First-principles data

low-density a-InGaZnO4 (ρ = 4.75 g/cm³), O atom (bonded to 2 Ga and 1 Zn; 3.36 Å from the defect) at interstitial H (charge -1; as a hydroxyl; nearest metals Ga at 2.3 Å, Zn at 2.4 Å, In at 2.6 Å, Zn at 2.9 Å and In at 3.0 Å)
functional: r2SCAN
remark: not checked against measurements; a learned potential made the glass; metals trap two of the electrons, and in HSE06 such forms are almost never as stable as charge +1; without the cell's charged background, about 0.2 eV higher per unit of positive charge; with the core hole its sign may differ
O 1s XPS binding energy shift (initial-state approximation) referenced to the mean of all O sites in the defect-free film: 0.54 eV
initial-state O 1s core-level binding energy shift relative to the same atom in the defect-free structure: 0.01 eV

amorphous In-Ga-O with In:Ga = 1:5, O atom (neighbours Ga at 1.81 Å (which has 4 O), Ga at 1.92 Å (3 O), In at 2.12 Å (5 O); 2.17 Å from the defect) at an O vacancy (charge 0; the missing O was bonded to 4 Ga; nearest metals Ga at 1.3 Å, Ga at 1.6 Å, Ga at 2.3 Å, Ga at 2.3 Å and Ga at 3.4 Å)
functional: r2SCAN
remark: not checked against measurements; a learned potential made the glass; with the core hole its sign may differ
O 1s XPS binding energy shift (initial-state approximation) referenced to the mean of all O sites in the defect-free film: 0.21 eV
initial-state O 1s core-level binding energy shift relative to the same atom in the defect-free structure: 0.70 eV

amorphous 1:3:6 indium-gallium-zinc oxide, O atom (bonded to 1 In and 2 Ga; to 1 In, 2 Ga and 1 Zn without the defect; 1.99 Å from the defect) at an O vacancy (charge +2; the missing O was bonded to 2 In, 1 Ga and 1 Zn; nearest metals In at 2.0 Å, Zn at 2.2 Å, Ga at 2.3 Å, In at 2.7 Å and Zn at 3.3 Å)
functional: r2SCAN
remark: not checked against measurements; a learned potential made the glass; includes a lasting rearrangement of the glass; without the cell's charged background, about 0.2 eV higher per unit of positive charge; with the core hole its sign may differ
O 1s XPS binding energy shift (initial-state approximation) referenced to the mean of all O sites in the defect-free film: 0.38 eV
initial-state O 1s core-level binding energy shift relative to the same atom in the defect-free structure: 0.48 eV

amorphous In-Ga-Zn oxide (In:Ga:Zn = 2:1:2), O atom (bonded to 3 In; 1.64 Å from the defect) at interstitial H (charge +1; as a hydroxyl; nearest metals In at 2.6 Å, Zn at 2.7 Å, In at 2.7 Å, In at 2.7 Å and In at 2.8 Å)
functional: r2SCAN
remark: not checked against measurements; a learned potential made the glass; without the cell's charged background, about 0.2 eV higher per unit of positive charge; with the core hole its sign may differ
O 1s XPS binding energy shift (initial-state approximation) referenced to the mean of all O sites in the defect-free film: 0.45 eV
initial-state O 1s core-level binding energy shift relative to the same atom in the defect-free structure: 0.35 eV

amorphous 10:1:1 indium-gallium-zinc oxide, O atom (bonded to 3 In and 1 Zn; 2.83 Å from the defect) at an O vacancy (charge +2; the missing O was bonded to 2 In and 1 Zn; nearest metals In at 2.1 Å, Zn at 2.2 Å, In at 2.6 Å, In at 3.3 Å and In at 3.4 Å)
functional: r2SCAN
remark: not checked against measurements; a learned potential made the glass; without the cell's charged background, about 0.2 eV higher per unit of positive charge; with the core hole its sign may differ
O 1s XPS binding energy shift (initial-state approximation) referenced to the mean of all O sites in the defect-free film: -0.05 eV
initial-state O 1s core-level binding energy shift relative to the same atom in the defect-free structure: 0.39 eV

amorphous 3:1:1 indium-gallium-zinc oxide, O atom (bonded to 3 In and 1 Ga; to 2 In and 1 Ga without the defect; 2.35 Å from the defect) at interstitial H (charge -1; as H on metal; nearest metals Ga at 1.6 Å, Ga at 2.1 Å, Ga at 3.1 Å, In at 3.2 Å and In at 3.2 Å)
functional: r2SCAN
remark: not checked against measurements; a learned potential made the glass; usually not the lowest form at this charge; without the cell's charged background, about 0.2 eV higher per unit of positive charge; with the core hole its sign may differ
O 1s XPS binding energy shift (initial-state approximation) referenced to the mean of all O sites in the defect-free film: -0.38 eV
initial-state O 1s core-level binding energy shift relative to the same atom in the defect-free structure: -0.09 eV

amorphous In-Ga-Zn oxide (In:Ga:Zn = 2:1:1), O atom (bonded to 4 In; 3.77 Å from the defect) at interstitial H (charge -1; as a hydroxyl; nearest metals Ga at 2.4 Å, Ga at 2.7 Å, In at 2.7 Å, Ga at 2.8 Å and Ga at 3.1 Å)
functional: r2SCAN
remark: not checked against measurements; a learned potential made the glass; the structure isn't a minimum in HSE06; it may ionize in a larger cell; metals trap two of the electrons, and in HSE06 such forms are almost never as stable as charge +1; without the cell's charged background, about 0.2 eV higher per unit of positive charge; with the core hole its sign may differ
O 1s XPS binding energy shift (initial-state approximation) referenced to the mean of all O sites in the defect-free film: -0.39 eV
initial-state O 1s core-level binding energy shift relative to the same atom in the defect-free structure: 0.06 eV

amorphous 5:1:6 indium-gallium-zinc oxide, O atom (bonded to 2 In and 1 Zn; 2.70 Å from the defect) at an O vacancy holding one H (charge +1; as H on metal; the missing O was bonded to 1 In, 1 Ga and 1 Zn; nearest metals Ga at 1.8 Å, Zn at 2.0 Å, In at 2.5 Å, Zn at 3.3 Å and In at 3.8 Å)
functional: r2SCAN
remark: not checked against measurements; a learned potential made the glass; without the cell's charged background, about 0.2 eV higher per unit of positive charge; with the core hole its sign may differ
O 1s XPS binding energy shift (initial-state approximation) referenced to the mean of all O sites in the defect-free film: -0.23 eV
initial-state O 1s core-level binding energy shift relative to the same atom in the defect-free structure: 0.01 eV

amorphous Ga-Zn oxide (Ga:Zn = 1:2), O atom (bonded to 4 Zn; 2.94 Å from the defect) at an O vacancy holding one H (charge +1; as H on metal; the missing O was bonded to 1 Ga and 3 Zn; nearest metals Ga at 1.8 Å, Zn at 1.9 Å, Zn at 2.4 Å, Zn at 3.0 Å and Zn at 3.2 Å)
functional: r2SCAN
remark: not checked against measurements; a learned potential made the glass; without the cell's charged background, about 0.2 eV higher per unit of positive charge; with the core hole its sign may differ
O 1s XPS binding energy shift (initial-state approximation) referenced to the mean of all O sites in the defect-free film: 0.11 eV
initial-state O 1s core-level binding energy shift relative to the same atom in the defect-free structure: 0.18 eV

amorphous In-Ga-Zn oxide (In:Ga:Zn = 1:4:1), O atom (bonded to 3 Ga; 3.59 Å from the defect) at interstitial H (charge -1; as H on metal; nearest metals Ga at 1.6 Å, Ga at 2.2 Å, Ga at 3.2 Å, Ga at 3.3 Å and In at 3.4 Å)
functional: r2SCAN
remark: not checked against measurements; a learned potential made the glass; usually not the lowest form at this charge; includes a lasting rearrangement of the glass; without the cell's charged background, about 0.2 eV higher per unit of positive charge; with the core hole its sign may differ
O 1s XPS binding energy shift (initial-state approximation) referenced to the mean of all O sites in the defect-free film: -0.69 eV
initial-state O 1s core-level binding energy shift relative to the same atom in the defect-free structure: 0.17 eV

amorphous 1:1:2 indium-gallium-zinc oxide, O atom (bonded to 4 Zn; 3.57 Å from the defect) at an O vacancy holding one H (charge -1; as H on metal; the missing O was bonded to 2 In and 2 Zn; nearest metals In at 1.7 Å, Zn at 1.9 Å, Zn at 2.0 Å, Zn at 2.6 Å and Zn at 3.3 Å)
functional: r2SCAN
remark: not checked against measurements; a learned potential made the glass; it may ionize in a larger cell; metals trap two of the electrons, and in HSE06 such forms are almost never as stable as charge +1; includes a lasting rearrangement of the glass; without the cell's charged background, about 0.2 eV higher per unit of positive charge; with the core hole its sign may differ
O 1s XPS binding energy shift (initial-state approximation) referenced to the mean of all O sites in the defect-free film: 0.19 eV
initial-state O 1s core-level binding energy shift relative to the same atom in the defect-free structure: 0.33 eV

amorphous In-Ga-Zn oxide (In:Ga:Zn = 5:1:3), O atom (bonded to 2 In, 1 Ga and 1 Zn; 2.95 Å from the defect) at an O vacancy (charge +2; the missing O was bonded to 2 In and 1 Zn; nearest metals Zn at 2.2 Å, In at 2.3 Å, In at 2.7 Å, Zn at 3.2 Å and In at 3.3 Å)
functional: r2SCAN
remark: not checked against measurements; a learned potential made the glass; without the cell's charged background, about 0.2 eV higher per unit of positive charge; with the core hole its sign may differ
O 1s XPS binding energy shift (initial-state approximation) referenced to the mean of all O sites in the defect-free film: 0.99 eV
initial-state O 1s core-level binding energy shift relative to the same atom in the defect-free structure: 0.27 eV

amorphous 1:3:2 indium-gallium-zinc oxide, O atom (bonded to 2 Ga and 1 Zn; 3.98 Å from the defect) at an O vacancy holding two H (charge +2; as one H on metal and a hydroxyl; the missing O was bonded to 2 In, 1 Ga and 1 Zn; nearest metals Ga at 1.7 Å, In at 2.2 Å, Zn at 2.6 Å, In at 2.7 Å and Ga at 3.7 Å)
functional: r2SCAN
remark: not checked against measurements; a learned potential made the glass; without the cell's charged background, about 0.2 eV higher per unit of positive charge; with the core hole its sign may differ
O 1s XPS binding energy shift (initial-state approximation) referenced to the mean of all O sites in the defect-free film: 0.33 eV
initial-state O 1s core-level binding energy shift relative to the same atom in the defect-free structure: 0.27 eV

amorphous In-Ga-Zn oxide (In:Ga:Zn = 4:2:3), O atom (bonded to 2 In and 2 Ga; to 1 In and 2 Ga without the defect; 3.97 Å from the defect) at an O vacancy (charge +2; the missing O was bonded to 1 In, 2 Ga and 1 Zn; nearest metals In at 2.2 Å, Ga at 2.2 Å, Ga at 2.4 Å, Zn at 3.1 Å and Ga at 3.2 Å)
functional: r2SCAN
remark: not checked against measurements; a learned potential made the glass; the structure isn't a minimum in HSE06; without the cell's charged background, about 0.2 eV higher per unit of positive charge; with the core hole its sign may differ
O 1s XPS binding energy shift (initial-state approximation) referenced to the mean of all O sites in the defect-free film: -0.07 eV
initial-state O 1s core-level binding energy shift relative to the same atom in the defect-free structure: 0.17 eV

amorphous In-Ga-Zn oxide (In:Ga:Zn = 3:1:2), O atom (bonded to 1 In, 1 Ga and 1 Zn; 3.32 Å from the defect) at an O vacancy holding one H (charge +1; as H on metal; the missing O was bonded to 3 In; nearest metals In at 2.0 Å, In at 2.3 Å, In at 2.5 Å, Zn at 3.6 Å and In at 3.7 Å)
functional: r2SCAN
remark: not checked against measurements; a learned potential made the glass; without the cell's charged background, about 0.2 eV higher per unit of positive charge; with the core hole its sign may differ
O 1s XPS binding energy shift (initial-state approximation) referenced to the mean of all O sites in the defect-free film: -0.23 eV
initial-state O 1s core-level binding energy shift relative to the same atom in the defect-free structure: -0.15 eV

amorphous In-Zn-O with In:Zn = 1:1, O atom (bonded to 3 In and 1 Zn; 3.03 Å from the defect) at an O vacancy holding one H (charge -1; as H on metal; the missing O was bonded to 3 In and 1 Zn; nearest metals In at 1.7 Å, In at 2.3 Å, In at 2.5 Å, In at 2.5 Å and Zn at 3.5 Å)
functional: r2SCAN
remark: not checked against measurements; a learned potential made the glass; it may ionize in a larger cell; metals trap two of the electrons, and in HSE06 such forms are almost never as stable as charge +1; without the cell's charged background, about 0.2 eV higher per unit of positive charge; with the core hole its sign may differ
O 1s XPS binding energy shift (initial-state approximation) referenced to the mean of all O sites in the defect-free film: -0.29 eV
initial-state O 1s core-level binding energy shift relative to the same atom in the defect-free structure: -0.60 eV

amorphous In-Zn-O with In:Zn = 1:3, O atom (bonded to 4 Zn; 3.16 Å from the defect) at interstitial H (charge -1; as a hydroxyl; nearest metals Zn at 2.4 Å, In at 2.5 Å, Zn at 2.6 Å, In at 2.6 Å and Zn at 2.8 Å)
functional: r2SCAN
remark: not checked against measurements; a learned potential made the glass; metals trap two of the electrons, and in HSE06 such forms are almost never as stable as charge +1; includes a lasting rearrangement of the glass; without the cell's charged background, about 0.2 eV higher per unit of positive charge; with the core hole its sign may differ
O 1s XPS binding energy shift (initial-state approximation) referenced to the mean of all O sites in the defect-free film: 0.31 eV
initial-state O 1s core-level binding energy shift relative to the same atom in the defect-free structure: -0.11 eV

amorphous In-Ga-Zn oxide (In:Ga:Zn = 4:1:1), O atom (bonded to 3 In; 2.59 Å from the defect) at an O vacancy (charge +2; the missing O was bonded to 3 In and 1 Ga; nearest metals In at 2.2 Å, In at 2.4 Å, Ga at 2.6 Å, In at 2.8 Å and In at 3.8 Å)
functional: r2SCAN
remark: not checked against measurements; a learned potential made the glass; without the cell's charged background, about 0.2 eV higher per unit of positive charge; with the core hole its sign may differ
O 1s XPS binding energy shift (initial-state approximation) referenced to the mean of all O sites in the defect-free film: -0.66 eV
initial-state O 1s core-level binding energy shift relative to the same atom in the defect-free structure: 0.23 eV

amorphous Ga2O3, O atom (bonded to 3 Ga; 3.45 Å from the defect) (the higher in shift of 2 such) at an O vacancy holding one H (charge -1; as H on metal; the missing O was bonded to 4 Ga; nearest metals Ga at 1.2 Å, Ga at 1.5 Å, Ga at 3.2 Å, Ga at 3.4 Å and Ga at 3.4 Å)
functional: r2SCAN
remark: not checked against measurements; a learned potential made the glass; metals trap two of the electrons, and in HSE06 such forms are almost never as stable as charge +1; without the cell's charged background, about 0.2 eV higher per unit of positive charge; with the core hole its sign may differ
O 1s XPS binding energy shift (initial-state approximation) referenced to the mean of all O sites in the defect-free film: -0.12 eV
initial-state O 1s core-level binding energy shift relative to the same atom in the defect-free structure: -0.39 eV